DFT results

Within HSE06, BaLaMnSnO₆ (Cm, #8) is found to have a calculated band gap of 2.11 eV.
Within r2SCAN, ScNi₄Ga (F-43m, #216) is found to have a calculated band gap of 0.00 eV.
Within r2SCAN+rVV10, In5Bi6 (Immm) is found to have a calculated band gap of 0.00 eV.
FrHPO₃F (P-1, #2) was studied in HSE06, where its calculated band gap equals 6.72 eV.
Within r2SCAN, CeCu2Ge2 (I4/mmm) is found to have a calculated band gap of 0.00 eV. When CeCu2Ge2 (I4/mmm) is measured, the band gap is 0 eV (a metal, no gap).
YMg₆Ni₆ (Immm, #71) was studied in r2SCAN, where its calculated band gap equals 0.00 eV.
Within HSE06, Ba₂SbAt (R-3m, #166) is found to have a calculated band gap of 1.60 eV.
Zr5TiIn3 (P63/mcm) was studied in r2SCAN, where its calculated band gap equals 0.00 eV.
NaAc(TeO₃)₂ (C2/c, #15) was studied in r2SCAN, where its calculated band gap equals 3.30 eV.
IrSbS (Pca2₁, #29) was studied in HSE06, where its calculated band gap equals 1.82 eV.
Within HSE06, KMnTiS₃ (P-1, #2) is found to have a calculated band gap of 1.67 eV.
AgCuCl₄ (C2/c, #15) was studied in HSE06, where its calculated band gap equals 1.53 eV.
CdPdPt₂O₆ (Cmmm, #65) was studied in HSE06, where its calculated band gap equals 2.02 eV.
CsKMgF4 (I4mm) was studied in HSE06, where its calculated band gap equals 7.97 eV.
EuNiO3 (Pnma) was studied in r2SCAN+U, where its calculated band gap equals 0.00 eV.
PbRuF₇ (P-1, #2) was studied in r2SCAN+rVV10, where its calculated band gap equals 1.92 eV.